crystal; space group; system; theory; electronic density of states near the Fermi level (within about 0.4 eV) [states/eV per atom]
Ti2MnIr2NiAl2; P-4m2; -; mBEEF; 0.389
Ca3CoIn3Sn2; P-62m; neutral In-on-Ca antisite, 27-atom cell; HSEsol; 0.215
CuTe2Se2; P-1; -; DFT-PBEsol; 0.412
HfTiSe4; P2/m; Sb_{Ti}, substitution level 1/4; rVV10; 0.300